First-principles data

formula	symmetry	system	method	shortest Si–Te bond length, q = +2 [angstrom]	shortest Si–Cd bond length, q = +1 [angstrom]	shortest Si–Cd bond length, q = -1 [angstrom]	shortest Si–Cd bond length, q = -2 [angstrom]
Mg3CdTe4	P-43m	interstitial Si, an ordered alloy	r2SCAN+rVV10	2.93	2.63	2.49	2.47